* orthorhombic Pt4Pd3 (Immm), (100) facet, 5.5 Å film: MACE-MPA-0 (machine-learned potential) surface energy 1.88 J/m²
* Ti2NbSb, thin film exposing the (110) face, about 10 Å thick (on the ordered crystal's own axes), with Bi for the outermost Sb: TM work function 4.19 eV